With HSE06 hybrid DFT, we obtain for the (100) surface of Nb5W2 in I4/mmm (8.0 Å film) a mean density of states in a window of roughly ±0.2 eV centred on EF of 0.677 states/eV per atom. With HSE06 hybrid DFT, we obtain for TiSi in Cmmm a mean density of states in a window of roughly ±0.2 eV centred on EF of 0.396 states/eV per atom and a mean carrier speed at the Fermi energy of 5.366 10⁵ m/s. With DFT-LDA, we obtain for the (001) surface plane of RhGe in Pnma, orthorhombic (12.9 Å film) a mean density of states in a window of roughly ±0.2 eV centred on EF of 0.472 states/eV per atom. Calculations on a sheet of VPt2S3Se3 in Cm (2 layers) with rev-vdW-DF2 yield a mean density of states in a window of roughly ±0.2 eV centred on EF of 0.273 states/eV per atom and an electron spin polarization in an energy window around EF of 72.57 %. Calculations on the (010) surface plane of SrLa7 in Immm, orthorhombic (11.4 Å film) with DFT (PBEsol) yield a mean density of states in a window of roughly ±0.2 eV centred on EF of 1.530 states/eV per atom. Calculations on the (100) surface of Ag8In in I4/mmm (8.7 Å film) with r2SCAN meta-GGA yield a mean density of states in a window of roughly ±0.2 eV centred on EF of 0.311 states/eV per atom. Calculations on MgRhNiIn in F-43m, cubic with DFT (PBEsol) yield a mean density of states in a window of roughly ±0.2 eV centred on EF of 0.555 states/eV per atom and a mean carrier speed at the Fermi energy of 4.524 10⁵ m/s. With r2SCAN+SOC, we obtain for the (010) surface plane of Cu2I3 in Cc, monoclinic (12.3 Å film) a mean density of states in a window of roughly ±0.2 eV centred on EF of 0.845 states/eV per atom. With r2SCAN meta-GGA, we obtain for the (100) surface of MgAg2Cu in I4/mmm (4.0 Å film) (remark: doubtful) a mean density of states in a window of roughly ±0.2 eV centred on EF of 0.430 states/eV per atom. With HSE12, we obtain for the (10-10) surface plane of Sc2HfB6 in P6/mmm, hexagonal (9.4 Å film) a mean density of states in a window of roughly ±0.2 eV centred on EF of 0.192 states/eV per atom. Calculations on the (110) surface plane of V3Fe2 in P4/mmm, tetragonal (4.1 Å film) with DFT (PBEsol) yield a mean density of states in a window of roughly ±0.2 eV centred on EF of 1.285 states/eV per atom and a maximum local spin moment of 0.000 Bohr magnetons. With HSE06 hybrid DFT, we obtain for the (11-20) surface plane of Co3PtNi2 in P3m1, trigonal (3.8 Å film) (remark: doubtful: the run may have ended in a false, metastable or unconverged electronic or spin state) a mean density of states in a window of roughly ±0.2 eV centred on EF of 0.205 states/eV per atom and an electron spin polarization in an energy window around EF of 28.83 %. With HSE06 hybrid DFT, we obtain for the (0001) surface plane of HfGe2 in P6_222, hexagonal (16.3 Å film) (remark: doubtful) a mean density of states in a window of roughly ±0.2 eV centred on EF of 0.377 states/eV per atom. Calculations on the (10-10) surface plane of MgGdAg in P-62m, hexagonal (6.6 Å film) with PBEsol+SOC (remark: not the ground state; doubtful: the cell's symmetry or starting geometry may have kept it from a lower structure) yield a mean density of states in a window of roughly ±0.2 eV centred on EF of 2.613 states/eV per atom, a maximum local spin moment of 6.875 Bohr magnetons and a largest magnitude of the atomic orbital moment μL of 0.367 Bohr magnetons. Calculations on the (010) surface of Ca3Ni2Ga4 in C2/m (6.4 Å film) with HSE06 hybrid DFT yield a mean density of states in a window of roughly ±0.2 eV centred on EF of 0.493 states/eV per atom. With HSE06 hybrid DFT, we obtain for a (100)-cut slab of BaIn3Bi (about 7 Å thick, with Al for the outermost In) (remark: doubtful) a mean density of states in a window of roughly ±0.2 eV centred on EF of 0.665 states/eV per atom. With BEEF-vdW, we obtain for the (11-20) surface plane of La2Ni2GeSi in P-6m2, hexagonal (8.1 Å film) a mean density of states in a window of roughly ±0.2 eV centred on EF of 1.141 states/eV per atom. Calculations on the (10-11) surface plane of 4H-Ag (11.4 Å film) with DFT (PBEsol) yield a mean density of states in a window of roughly ±0.2 eV centred on EF of 0.300 states/eV per atom. Calculations on Y3Cu4Si2 in C2/m with r2SCAN meta-GGA yield a mean density of states in a window of roughly ±0.2 eV centred on EF of 0.382 states/eV per atom. Calculations on the (100) surface plane of Ca2Pt2Pd2P3 in I-4m2, tetragonal (8.2 Å film) with vdW-DF3-opt2 yield a mean density of states in a window of roughly ±0.2 eV centred on EF of 0.495 states/eV per atom. With HSE06 hybrid DFT, we obtain for BaIrRhCu in R3m, rhombohedral a mean density of states in a window of roughly ±0.2 eV centred on EF of 0.370 states/eV per atom, an electron spin polarization in an energy window around EF of -35.11 % and a maximum local spin moment of 0.718 Bohr magnetons. With DFT (PBEsol), we obtain for the (010) surface of Zr2Pt2Ga in C2/c (8.4 Å film) a mean density of states in a window of roughly ±0.2 eV centred on EF of 0.843 states/eV per atom. With HSEsol, we obtain for the (110) surface plane of NbPd2 in I4/mmm, tetragonal (7.1 Å film) a mean density of states in a window of roughly ±0.2 eV centred on EF of 0.569 states/eV per atom. Calculations on CaCu4Zn4 in I4/m, tetragonal with WC yield a mean density of states in a window of roughly ±0.2 eV centred on EF of 0.370 states/eV per atom.